Computed values

With LAK on r²SCAN geometries, we obtain for an O atom (bonded to 3 In and 1 Zn at 2.04 to 2.21 Å) in amorphous In-Zn oxide (In:Zn = 2:1) (defect-free, quenched sample 5) (remark: such values missed their lab check; a learned potential made the glass) a ¹⁷O quadrupolar coupling constant C_Q of 1.28 MHz. Calculations on an O atom (bonded to 3 Ga; 3.19 Å from the defect) at interstitial H (charge +1; as a hydroxyl; nearest metals Ga at 2.2 Å, Ga at 2.4 Å, Ga at 2.5 Å, In at 2.9 Å and Ga at 3.3 Å) in In-Ga-O in the amorphous phase (In:Ga at. ratio 1:2) with LAK on r²SCAN geometries (remark: such values missed their lab check; a learned potential made the glass) yield a ¹⁷O quadrupolar coupling constant C_Q of 3.81 MHz. Calculations on an O atom (neighbours Ga at 1.87 Å (which has 4 O), Ga at 1.93 Å (4 O), Zn at 1.97 Å (3 O), Ga at 2.19 Å (5 O); 3.08 Å from the defect) at interstitial H (charge -1; as H on metal; nearest metals Zn at 1.6 Å, Zn at 2.2 Å, Zn at 2.4 Å, Zn at 2.8 Å and Ga at 2.8 Å) in amorphous Ga-Zn oxide (Ga:Zn = 1:1) with HSE06 on r²SCAN geometries (remark: such values missed their lab check; a learned potential made the glass; usually not the lowest form at this charge; includes a lasting rearrangement of the glass) yield a ¹⁷O quadrupolar coupling constant C_Q of 2.82 MHz and an electric-field-gradient (EFG) asymmetry η of 0.68. With HSE06 on r²SCAN geometries, we obtain for an O atom (bonded to 3 Ga; 2.75 Å from the defect) at an O vacancy holding one H (charge +1; as H on metal; the missing O was bonded to 3 Ga; nearest metals Ga at 1.7 Å, Ga at 1.9 Å, Ga at 2.8 Å, Ga at 2.9 Å and Ga at 3.2 Å) in non-crystalline Ga₂O₃ (remark: such values missed their lab check; a learned potential made the glass) a ¹⁷O quadrupolar coupling constant C_Q of 5.88 MHz.